{"compound": "monoclinic NaLi2NbSi4O12", "space_group": "P21", "method": "r²SCAN", "volume [Å^3/atom]": 11.3}
{"compound": "wurtzite LiBr", "space_group": "P63mc", "system": "(10-10) surface", "method": "r2SCAN+rVV10", "ionization potential [eV]": 7.36}